Computed values

| Compound | System | Functional | Remark | C_Q(¹⁷O) [MHz] |
|---|---|---|---|---|
| amorphous InGaZnO4 | O atom (bonded to 1 In, 2 Ga and 1 Zn; 2.89 Å from the defect) at an O vacancy (charge 0; the missing O was bonded to 2 In, 1 Ga and 1 Zn; nearest metals In at 1.8 Å, Zn at 1.9 Å, Ga at 2.2 Å, In at 2.7 Å and Zn at 3.2 Å) | LAK on r2SCAN geometries | such values missed their lab check; a learned potential made the glass | -2.65 |